Simulation summary

Compound	Space group	System	Method	Result
B7 Be1 V1 Zr3	P3m1	-	r²SCAN	modulus of rigidity 228 GPa; modulus of elasticity 519 GPa
YCu2Zn	P63/mmc	(10-13) surface	r²SCAN	specific surface energy 1.33 J/m^2
Ca1 Hf3 S6	C2/m	wavelength: 633, thickness: 10	PBEsol, from the optical spectrum	plasma frequency ωp of the free electrons 3.86 eV
N1 S1 Y2	R-3m	-	r²SCAN, from the optical spectrum	plasma frequency ωp of the free electrons 4.50 eV
Al1 As4 Cu1 Ge1 Si1	I-4	-	HSE	cell volume per atom 21.7 A^3/atom
Ge1 In1 P1 Si1	Pmc21	-	r²SCAN+rVV10	modulus of rigidity 46 GPa; modulus of elasticity 115 GPa
Fe5OsBe4Si6	P4/mmm	(201) surface, no spin	GGA-PBEsol	specific surface energy 2.32 J/m^2
Al1 As1 O8 Ti2	I-42d	-	HSE	E_f -2.59 eV per atom
B4 Ba3 Be4 O21 Si4	Pc	-	r²SCAN	net magnetization 0.00 Bohr magnetons per atom
rhenium triboride (ReB3)	P-6m2	(10-10)-oriented surface	r²SCAN	specific surface energy 3.11 J/m^2
CdGeN2	I-42d	-	HSE	E_f 0.02 eV per atom
As8 Cl8 F1 Ga8 Ge2 H9	P3m1	-	r²SCAN+rVV10	cell volume per atom 20.9 A^3/atom
Ag1 Ca1 F1 Te1	P4/nmm	-	r²SCAN	modulus of rigidity 26 GPa; modulus of elasticity 68 GPa
Bi3 La5 O8 Se4	Amm2	-	HSE	cell volume per atom 19.7 A^3/atom
Ga1 Gd3 O6	Cmc21	(131)-oriented surface	r²SCAN	specific surface energy 1.32 J/m^2
Ag4Pd4Au2Po4Te7	R-3m	-	r²SCAN+rVV10	cell volume per atom 24.3 A^3/atom
Ge1 Rh1 Ta1	F-43m	temperature: 300, grain: 20	r²SCAN+rVV10	phonon thermal conductivity along the c axis at room temperature from r2SCAN Boltzmann transport calculations 30.16 W/mK
MgIn6Te7	R-3	-	r²SCAN	mass density 6.40 g/cc; decomposition energy (negative if stable) 97 meV atom⁻¹; E_coh 2.75 eV per atom; N(EF) 0.40 per eV per atom
Ni5 O8 Si1	F-43m	-	r²SCAN+U	highest magnetic moment on any atom 1.87 Bohr magnetons; net magnetization 0.35 T; absolute spin polarisation at the Fermi level 100 %; E(lowest non-FM order) − E(FM) -124 meV per magnetic atom
Ta2NbB2	Cmmm	(101) surface	r²SCAN	work function φ 4.30 eV
KBaYMoO6	F-43m	-	r²SCAN	mass density 5.26 g/cc; decomposition energy (negative if stable) 28 meV atom⁻¹; E_coh 5.84 eV per atom
Ga5 Si1 Y3	P-62m	-	r²SCAN	E_f -0.77 eV per atom
Os3P3Te2Se	P21/c	-	r²SCAN+rVV10	compression modulus 168 GPa
Mn2Si	P4/nmm	(111) surface	r²SCAN	work function φ 4.37 eV